Simulation summary

Calculations on an Al atom (bonded to 1 O at 1.92 Å, 1 C at 2.05 Å and 4 Ti at 2.76 to 3.00 Å; bonded to the added C; in the electrode's outer plane) at interstitial C (0.5 Å outside the electrode's outer plane) in a stack of monoclinic HfO2(001) between Ti3AlC(001) electrodes with LAK ΔSCF on r²SCAN geometries (remark: atoms' shifts narrowly missed their lab check; one small model of the interface; the stack's own moments are left out; the frozen core made Al's shifts 12% off in test molecules) yield an Al 2p BE shift vs. the same atom without the defect of 0.28 eV.